Calculated properties

## antipolar Pbca polymorph of HfO2 containing 6.25% scandium in its cation sublattice and 3.12% fluorine in its anion sublattice, stress-free, one quasi-random Hf30Sc2O62F2 cell
DFT (r2SCAN) results
remark: not checked against measurements
relative energy (polar Pca2_1 phase = 0): -14.5 meV per formula unit